Computed values

| formula | case | theory | remark | shortest edge of the pseudocubic cell [Å] | middle edge of the pseudocubic cell [Å] | longest edge of the pseudocubic cell [Å] |
|---|---|---|---|---|---|---|
| orthorhombic antipolar Hf0.25Zr0.75O2 (space group No. 61, Pbca) containing cerium on 3.12% of its cation sites | σ = 0, single SQS configuration, Zr24Hf7CeO64 | DFT (r2SCAN) | - | 5.051 | 5.103 | 5.269 |
| t-Hf0.5Zr0.5O2:Pb (P42/nmc) with 6.25% Pb on the cation sublattice and 3.12% charge-compensating V_O on the O sublattice | σ = 0, single SQS configuration, Hf15Zr15Pb2O62 | DFT (LDA) | not checked against measurements; the tetragonal cell is distorted, and is tetragonal only on average | 5.068 | 5.075 | 5.121 |
| tetragonal (P42/nmc) ZrO2 doped with 25 at.% Ce (cation basis) | σ = 0, single SQS configuration, Zr24Ce8O64 | r²SCAN+rVV10 | - | 5.170 | 5.176 | 5.263 |
| monoclinic (P21/c) Hf0.5Zr0.5O2 with Ga on 12.5% of the cation sites and Ta on 12.5% of the cation sites | stress-free, one quasi-random Hf12Zr12Ga4Ta4O64 cell | r²SCAN+rVV10 | not checked against measurements | 5.069 | 5.106 | 5.296 |
| t-ZrO2:Zn (P42/nmc) with 3.12% Zn on the cation sublattice and 1.56% charge-compensating V_O on the O sublattice | on a (111) polar-phase template at 0% epitaxial strain, in its own energetically favored orientation, one Zr31ZnO63 quasirandom configuration | DFT (r2SCAN) | not checked against measurements | 5.095 | 5.097 | 5.224 |
| Mn-doped monoclinic ZrO2 (P21/c) with Mn on 6.25% of cation sites and charge-compensating vacancies on 3.12% of O sites | σ = 0, single SQS configuration, Zr30Mn2O62 | DFT (r2SCAN) | not checked against measurements | 5.161 | 5.217 | 5.328 |
| Er-doped monoclinic Hf0.5Zr0.5O2 (P21/c) with Er on 6.25% of cation sites and charge-compensating vacancies on 1.56% of O sites | on a (001) polar-phase template at -2% epitaxial strain, in its own energetically favored orientation, one Hf15Zr15Er2O63 quasirandom configuration | DFT (r2SCAN) | not checked against measurements | 4.964 | 5.171 | 5.408 |
| tetragonal (P42/nmc) ZrO2 doped with 6.25 at.% Si (cation basis) | on a (111) polar-phase template at 0% epitaxial strain, in its own energetically favored orientation, one Zr30Si2O64 quasirandom configuration | r²SCAN+rVV10 | not checked against measurements | 5.065 | 5.070 | 5.245 |
| ZrO2:Ge (6.25 cat%) in the monoclinic P21/c phase | on a (111) polar-phase template at 0% epitaxial strain, in its own energetically favored orientation, one Zr30Ge2O64 quasirandom configuration | DFT-PBEsol | not checked against measurements; the monoclinic phase is strongly distorted | 5.068 | 5.165 | 5.390 |
| Ce-doped orthorhombic Pbcn HfO2 with 12.5% of cation sites doped | σ = 0, single SQS configuration, Hf28Ce4O64 | DFT (r2SCAN) | - | 4.983 | 5.255 | 5.725 |
| cation–anion co-doped tetragonal HfO2 (P42/nmc) with V on 3.12% of cation sites and N on 1.56% of anion sites | σ = 0, single SQS configuration, Hf31VO63N | r²SCAN+rVV10 | not checked against measurements; the tetragonal cell is distorted, and is tetragonal only on average | 5.048 | 5.068 | 5.197 |
| tetragonal (P42/nmc) HfO2 co-doped with 6.25 at.% Al and 6.25 at.% V (cation basis) | σ = 0, single SQS configuration, Hf28Al2V2O64 | r²SCAN+rVV10 | not checked against measurements; the tetragonal cell is distorted, and is tetragonal only on average | 5.028 | 5.047 | 5.183 |